[MACE-MPA-0 (machine-learned potential)] MgCdSe2 in R3m: heat of formation = -0.94 eV per atom
[SevenNet-0 (machine-learned potential)] Zn5S2Se3 in R-3m: heat of formation = -0.44 eV per atom